Calculated properties

compound; space group; system; method; remark; result
MgCd2S2Se; No. 119; under biaxial strain of +0.8% in the (001) plane; PBEsol; -; "lowest optical phonon at the zone centre (negative if imaginary) 47.70 cm⁻¹; mean lattice thermal conductivity at 300 K 6.855 W/(m K); lattice thermal conductivity across the c axis at 300 K 7.621 W/(m K); mean lattice thermal conductivity at 300 K with a single isotope of each element 7.024 W/(m K)"
Ti2Si2O7; No. 12; -; PBEsol; -; lowest optical phonon at the zone centre (negative if imaginary) 89.36 cm⁻¹
AlB3Sb3As; No. 6; -; r2SCAN; -; lowest optical phonon at the zone centre (negative if imaginary) 34.58 cm⁻¹
KNaCu2Se2; P-3m1; -; PET-OMat-S (machine-learned potential); -; lowest optical phonon at the zone centre (negative if imaginary) 45.43 cm⁻¹
SrSe3; No. 7; -; r2SCAN; -; lowest optical phonon at the zone centre (negative if imaginary) 46.92 cm⁻¹
TiNbZn2; No. 123; uniaxial strain ε = +1% along [100]; r2SCAN; -; lowest optical phonon at the zone centre (negative if imaginary) 149.6 cm⁻¹
BeZn4S3Te2; R3m; +2% biaxial strain in the (10-10) plane, other dimensions held; HSE06; -; lowest optical phonon at the zone centre (negative if imaginary) 36.92 cm⁻¹
BSi2As; No. 122; under biaxial strain of -0.75% in the (001) plane; PET-MAD-S 1.6+D3(BJ) (machine-learned potential); -; lowest optical phonon at the zone centre (negative if imaginary) 155.8 cm⁻¹
FeS; No. 129; uniaxial strain ε = +1% along [100]; r2SCAN+D3(BJ); -; lowest optical phonon at the zone centre (negative if imaginary) 261.0 cm⁻¹
SrCaZn2Cl8; No. 82; -; r2SCAN; -; "lowest optical phonon at the zone centre (negative if imaginary) 64.14 cm⁻¹; mean electronic relative permittivity 3.071; long-wavelength refractive index (mean over directions) 1.752; birefringence (extraordinary less ordinary index) -0.027"
NaMgSb; F-43m; -; PBEsol; -; "lowest optical phonon at the zone centre (negative if imaginary) 179.7 cm⁻¹; birefringence (extraordinary less ordinary index) 0.000"
SbInSe2; No. 8; -; PBEsol; doubtful: it relaxed to a cell whose proportions differ from the given one's by over 8%; lowest optical phonon at the zone centre (negative if imaginary) 56.45 cm⁻¹